DFT results

4H-SiC (P63mc), Sc on Si's site next to interstitial O, 4H polytype, charge 0, spin 1/2, on the quasi-cubic site of Si, about Cs symmetry, nucleus: Si with 4 C at 1.83 to 1.88 Å, 1.83 Å from the atom with the most spin, mean of 2 alike / DD-PBE0 on HSE06 geometries / ∫(ρ↑ − ρ↓) dV over the atom's Voronoi cell: 0.006 electrons
monoclinic HfO2, Ti–Al defect pair (Ti_Hf–Al_Hf), charge 0, spin 1/2, about C1 symmetry, nucleus: Hf with 7 O at 2.02 to 2.26 Å, 2.26 Å from the atom with the most spin / PBEsol on HSE06 geometries (remark: a lower, rearranged state exists) / ∫(ρ↑ − ρ↓) dV over the atom's Voronoi cell: -0.009 electrons